First-principles data

bare RuAl (110) substrate, surface Ru atom (bonded to 6 Al and 4 Ru, and to N of the adsorbate; 0.2 Å above the adsorbate-free surface's top heavy atom; one of 2 alike) beside intact adsorbed NH2, adsorption density 1.00 nm⁻² by r2SCAN+rVV10 => shortest Ru–Al bond length 2.59 Å, longest Ru–Al bond length 2.75 Å, shortest Ru-Ru bond distance 2.87 Å, d_max(Ru–Ru) 3.09 Å, surface–adsorbate Ru–N bond length 2.09 Å